{"formula": "clean TiN(100) surface", "case": "tricarbonyl(trimethylenemethane)ruthenium adsorbed on a full inhibitor layer of CF3C2H4SH (bound by CF3C2H4SH → C3H4SF3* + ½ H2; 5.6 per nm²), 1.78 nm² surface unit cell", "xc": "optB88-vdW//r2SCAN+rVV10", "remark": "not checked against measurements", "molecular adsorption energy, E(surface + molecule) − E(surface) − E(molecule) [eV]": -0.37}
{"formula": "hydroxylated monoclinic HfO2(-111), with 2.3 terminal OH and 2.3 bridging OH per nm²", "case": "reaction C3H9OSi* + H* → C3H10OSi at a full inhibitor layer of (dimethylamino)trimethylsilane (bound by SiMe3(NMe2) + H* → SiC3H9* + C2H7N; 3.1 per nm²), 1.31 nm² cell", "xc": "r2SCAN+rVV10", "remark": "this method missed its lab check on layers' densities and losses; a lower path may exist", "activation energy (E_act) [eV]": 0.96}
{"formula": "amorphous SiO2 with 4.1 OH/nm²", "case": "tris(tert-butoxy)(hydroxy)silane adsorbed on a full inhibitor layer of (dimethylamino)trimethylsilane (bound by SiMe3(NMe2) + H* → SiC3H9* + C2H7N; 2.8 per nm²), 1.45 nm² supercell, gas pressure 10 Pa", "xc": "transition-state theory on HSE06-D3(BJ)//r2SCAN+rVV10", "remark": "not checked against measurements; one patch of a glass that a learned potential made; the slab has a lower form; with estimated vibrations", "log10 of the equilibrium fractional coverage by the intact molecule at 250 °C, ignoring reactions": -8.9}
{"formula": "bare W(110)", "case": "reaction HfCp(NMe2)3 → Hf(C5H5)(NMe2)2* + NMe2* (HfCp(NMe2)3 = (cyclopentadienyl)tris(dimethylamido)hafnium) at a full inhibitor layer of 1-octanethiol (bound by OctSH → C8H17S* + ½ H2; 6.1 per nm²), 1.48 nm² cell", "xc": "rev-vdW-DF2//r2SCAN+rVV10", "remark": "not checked against measurements; a structure isn't fully relaxed; a surface atom is drawn up, over an unknown barrier; from a constrained structure, not a true saddle", "transition-state energy relative to the separated reactants [eV]": 10.81, "activation barrier from the adsorbed state [eV]": 11.25, "change in transition-state energy due to the inhibitor (inhibited − uninhibited, most favorable site on each) [eV]": 13.19}
{"formula": "bare Mo(110)", "case": "reaction InCp → C5H4In* + H* (by C-H scission; InCp = (cyclopentadienyl)indium) at a full inhibitor layer of (dimethylamino)trimethylsilane (bound by SiMe3(NMe2) → SiC5H14N* + ½ H2; 2.0 per nm²), 1.54 nm² cell", "xc": "r2SCAN+rVV10", "remark": "not checked against measurements; the inhibitors move aside, over an unknown barrier", "ΔEr for forming the adsorbed products from the non-interacting reactants [eV]": -2.02}
{"formula": "β-Si3N4(0001) with 6.0 × 10¹⁴ cm⁻² OH and 6.0 × 10¹⁴ cm⁻² NH", "case": "reaction Mo(PhEt)2 → Mo(PhEt)* + PhEt (Mo(PhEt)2 = bis(ethylbenzene)molybdenum), 1.50 nm² supercell, gas pressure 10 Pa", "xc": "transition-state theory on r2SCAN+rVV10", "remark": "this method missed its lab check on sticking probabilities; a higher saddle may lie on the way; a lower path may exist; an upper limit; the final products' energy is unknown; the product isn't quite the equation's; the slab has a lower form; with estimated vibrations", "lg(r_net / s⁻¹) per site, competing pathways excluded, T = 150 °C": -17.6, "lg(r_net / s⁻¹) per site, competing pathways excluded, T = 250 °C": -14.5, "lg(r_net / s⁻¹) per site, competing pathways excluded, T = 350 °C": -12.4, "lg(r_net / s⁻¹) per site, competing pathways excluded, T = 450 °C": -10.9}
{"formula": "pristine Cu(110)", "case": "reaction Hf(NMe2)4 → C8H23HfN4* + H* (by C-H scission; Hf(NMe2)4 = tetrakis(dimethylamido)hafnium) at a full inhibitor layer of aniline (bound by aniline → C6H6N* + ½ H2; 3.7 per nm²), less one molecule per cell,, 1.08 nm² supercell, gas pressure 10 Pa", "xc": "transition-state theory on rev-vdW-DF2//r2SCAN+rVV10", "remark": "not checked against measurements; with estimated vibrations", "Arrhenius Ea of the reaction from the adsorbed state at 250 °C [eV]": 0.59, "log10 of the first-order rate constant for reaction of the adsorbed species, in s⁻¹, at 250 °C": 7.4, "log10 of the rate constant of the reverse reaction in s⁻¹ at 250 °C": 12.4, "log10 of the reactive uptake coefficient at 250 °C": -5.2}
{"formula": "pristine Ru(0001)", "case": "HfCl4 adsorbed on a full inhibitor layer of benzenethiol (bound by PhSH → C6H5S* + ½ H2; 1.9 per nm²), less one molecule per cell,, 1.57 nm² surface unit cell", "xc": "transition-state theory on rev-vdW-DF2//r2SCAN+rVV10", "remark": "not checked against measurements; with estimated vibrations", "Arrhenius parameter Ea of molecular desorption at 250 °C [eV]": 2.46, "log10 of the rate constant for non-dissociative desorption in s⁻¹ at 150 °C": -11.8, "log10 of the rate constant for non-dissociative desorption in s⁻¹ at 250 °C": -6.1, "log10 of the rate constant for non-dissociative desorption in s⁻¹ at 350 °C": -2.3}
{"formula": "NH2/H-terminated Si(100)-(2×1) (one of each per dimer, all NH2 on the same side of the dimer row)", "case": "reaction [C4H9S]* + HfCl4 → Cl* + [C4H9S]HfCl3 at a full inhibitor layer of butanethiol (bound by BuSH + NH2* → C4H9S* + NH3; 3.4 per nm²), 1.18 nm² supercell, gas pressure 10 Pa", "xc": "transition-state theory on optB88-vdW//r2SCAN+rVV10", "remark": "not checked against measurements; the separated products may be too high; with estimated vibrations", "Ea for desorption of the gaseous product (Arrhenius, 250 °C) [eV]": 1.10, "250 °C desorption rate constant of the gaseous product, as log10(k/s⁻¹)": 8.9}
{"formula": "amorphous Ta2O5 with 4.7 OH per nm², carrying the product of Mo(cht)(CO)3 → Mo(cht)(CO)2* + CO", "case": "reaction Mo(cht)(CO)2* + H2 → Mo(cht)(CO)(H2)* + CO, 1.27 nm² cell", "xc": "ωB97M-V//r2SCAN+rVV10", "remark": "not checked against measurements; one patch of a glass that a learned potential made; the slab has a lower form", "ΔEr for forming the adsorbed products from the non-interacting reactants [eV]": 0.61, "reaction energy from the separated reactants to the separated products [eV]": 1.03, "product desorption energy [eV]": 0.42}
{"formula": "pristine Co(0001)", "case": "reaction Mo(NtBu)2(NMe2)2 → C12H29MoN4* + H* (by C-H scission; Mo(NtBu)2(NMe2)2 = bis(tert-butylimido)bis(dimethylamido)molybdenum), 1.47 nm² surface unit cell", "xc": "RPBE//r2SCAN+rVV10", "remark": "not checked against measurements", "ΔEr for forming the adsorbed products from the non-interacting reactants [eV]": 1.36}